Computed values

Calculations on V2CrRh [P4/mmm] with DFT (r2SCAN) yield a magnon stiffness of 3070 meV Å² and a micromagnetic exchange constant of 24 pJ/m. Calculations on NiRh2Pd [P4/mmm] with DFT (r2SCAN) yield a magnon stiffness of 692 meV Å² and a micromagnetic exchange constant of 18 pJ/m.